Simulation summary

With HSE06, we obtain for Ag2AuF6 (space group C2/c) a calculated Eg of 0.00 eV. With HSE06, we obtain for C15H14CuIN6O2 (space group P-1) a calculated Eg of 2.60 eV. With r²SCAN+rVV10, we obtain for Br6KLiPu (space group P-31c) a calculated Eg of 0.94 eV. With HSE06, we obtain for CrCs2H6Li (space group P-3m1) a calculated Eg of 4.79 eV. Calculations on F6NbSn (space group C2/m) with r2SCAN yield a calculated Eg of 0.64 eV. Calculations on orthorhombic-I zirconium dioxide (space group Pbca) with HSE06 yield a calculated Eg of 5.38 eV. Experiment gives ZrO2 (phase not stated) a band gap of 5.8 eV (gate oxide). Calculations on BaCaF6Zn (space group Imma) with HSE06 yield a calculated Eg of 7.14 eV. With r2SCAN, we obtain for Cs3(BF4)F2 (space group Cmc21) a calculated Eg of 5.62 eV. With HSE06, we obtain for CuSO4·3H2O (space group Cc) a calculated Eg of 4.35 eV. Calculations on LaCoZr2N4 (space group Cmcm) with HSE06 yield a calculated Eg of 0.00 eV. With HSE06, we obtain for PdPmSb (space group F-43m) (remark: 4f levels left out) a calculated Eg of 0.46 eV. With HSE06, we obtain for Ag2GeHgSe4 (space group I-42m) a calculated Eg of 0.51 eV. Calculations on Hg3S2Se (space group Cc) with HSE06 yield a calculated Eg of 0.17 eV. Calculations on NaLaOsO6 (space group P312) with HSE06 yield a calculated Eg of 2.18 eV. With HSE06, we obtain for In4O12Sn3 (space group P1) a calculated Eg of 2.75 eV. Experimentally, In4O12Sn3 (R-3) has an optical gap of 3.5 eV (rough estimate from transmission spectrum, degenerate n-type sputtered film, optical transmission). Calculations on Sn2OBrF (space group Cmme) with HSE06 yield a calculated Eg of 2.41 eV.